DFT results

According to rev-vdW-DF2, CCC on the (101̄5) surface of ruthenium has a net Bader charge on the adsorbate of -1.09 e, a work function change on adsorption (one adsorbate per 1.35 nm²) of 0.16 eV and a highest harmonic wavenumber of the adsorbate of 1579 cm-1. According to rev-vdW-DF2, CH₃C(CH)(CH₃)NH₂ on the (110) surface of molybdenum has a net Bader charge on the adsorbate of -0.73 e, a work function change on adsorption (one adsorbate per 1.12 nm²) of -0.92 eV and a highest harmonic wavenumber of the adsorbate of 3399 cm-1. At the r²SCAN+rVV10 level, (1,5-cyclooctadiene)(ethylcyclopentadienyl)iridium adsorbed on bare Ir(111) (molecularly adsorbed at 0.63 per nm²) shows a net Bader charge on the adsorbate of 0.20 e and a work function change on adsorption of -1.20 eV. According to r²SCAN+rVV10, atomic Cl adsorbed on α-cristobalite SiO2(101) with 2.4 OSiMe3 and 2.4 OH per nm² (coverage of 0.61 × 10¹⁴ cm⁻²) (remark: one of several forms of this termination; at best metastable, as a reacted form is lower in r2SCAN+rVV10) has a net Bader charge on the adsorbate of -0.35 e, a vacuum level shift on adsorption of -0.14 eV and a magnitude of the adsorbate's Hirshfeld spin moment of 0.47 μB.